Simulation summary

amorphous In-Zn oxide (In:Zn = 1:3), Zn atom (bonded to 4 O; 3.63 Å from the defect) at an O vacancy holding one H (charge -1; as H on metal; the missing O was bonded to 2 In and 2 Zn; nearest metals Zn at 2.1 Å, In at 2.2 Å, In at 2.3 Å, Zn at 2.8 Å and Zn at 3.0 Å) by LAK on r²SCAN geometries (remark: such values missed their lab check; a learned potential made the glass; it may ionize in a larger cell; metals trap two of the electrons, and in HSE06 such forms are almost never as stable as charge +1) → nuclear quadrupole coupling constant C_Q of ⁶⁷Zn 22.8 MHz
α-quartz SiO2 (P3_221), O self-interstitial complexed with a Zr-on-Si substitution, total magnetic moment 1 μB for q = +1 and 0 μB for q = 0 by DFT-r2SCAN (remark: it has rearranged away from the named sites; one vibration describes it poorly; from an extrapolated curve; such barriers missed their lab check, and real ones can be far lower) → nonradiative electron capture barrier in the Marcus approximation, charge state +1 before capture 1.65 eV, classical hole-capture energy barrier from the crossing of the configuration-coordinate curves, initial charge 0 0.21 eV, ΔE_b for h⁺ capture (Marcus), initial charge state 0 0.23 eV
W (Im-3m), ordered alloy with La on 1 of 16 W sites, neutral W15La cell of symmetry Pm-3m, in tension along [100], other stresses relaxed by DFT-r2SCAN → relative change in volume ΔV/V_0 under 1% tensile strain 0.5 %, relative change in volume ΔV/V_0 under 2.5% tensile strain 1.2 %, relative change in volume ΔV/V_0 under 5% tensile strain 2.4 %, relative change in volume ΔV/V_0 under 7.5% tensile strain 3.4 %, relative change in volume ΔV/V_0 under 10% tensile strain 4.4 %, relative change in volume ΔV/V_0 under 12.5% tensile strain 5.1 %
AlN, Zr-on-Al substitution complexed with a Zr-on-Al substitution, charge +1, spin 1/2, about Cs symmetry, nucleus: Al with 4 N at 1.86 to 1.90 Å, 3.15 Å from the atom with the most spin, mean of 2 alike by PBEsol on HSE06 geometries (remark: the isotropic part lacks core polarization) → ²⁷Al isotropic hyperfine coupling constant 15.5 MHz, ²⁷Al anisotropic hyperfine constant b (A∥ = a + 2b) 0.71 MHz
Cl/Ta(110) with 19.6 Cl atoms nm⁻² adsorbed on the originally clean surface, cell area 0.92 nm² by r²SCAN+rVV10 (remark: a rebuilt layer, which a real surface needn't reach; this method missed its lab check on level shifts) → φ 4.93 eV, work function change relative to the unmodified surface -0.01 eV
single B atom inserted into amorphous Ru50Ta50, in one cell, at the highest saddle of the easiest endless path, with nearby atoms Ru 2.05, Ru 2.07, Ta 2.21, Ta 2.22, Ru 2.50, Ta 2.51, Ta 2.70 Å away, without zero-point energy by DFT-r2SCAN (remark: not checked against measurements; one hop may have a higher saddle; an unconverged hop may be higher; a learned potential made the glass) → activation energy of permeation per atom, relative to α-rhombohedral B 0.75 eV, diffusion barrier 1.96 eV
monoclinic HfO2 (P2_1/c), Ca-on-Hf substitution, charge -1, spin 1/2, about C1 symmetry, nucleus: Hf with 7 O at 2.04 to 2.22 Å, 2.2 Å from the atom with the most spin by DFT-HSE06 (remark: this charge is never the stable one; the isotropic part lacks core polarization) → smallest-magnitude principal value of the ¹⁷⁷Hf hyperfine tensor -14.8 MHz, ¹⁷⁷Hf A-tensor eigenvalue of intermediate magnitude -15.7 MHz, ¹⁷⁷Hf principal hyperfine coupling constant (largest in magnitude) -17.3 MHz
clean (100) surface of silicon with p(2×2) ordering of buckled dimers, surface Si atom (bonded to 3 Si, and to Ti of the adsorbate; 0.2 Å below the adsorbate-free surface's top heavy atom) beside the adsorbed product of the step Ti(NMe2)4 → Ti(NMe2)3* + NMe2*, surface concentration Γ = 0.85 nm⁻² by PBEsol ΔSCF on r²SCAN+rVV10 geometries (remark: its lab check passed, but had no case like this; the product may have lower forms) → Si 2p3/2 BE (vs. E_vac of the adsorbate-free surface, one-point calibration to experiment) 103.98 eV, binding energy offset of the silicon 2p3/2 photoemission peak from the substrate's own peak -0.36 eV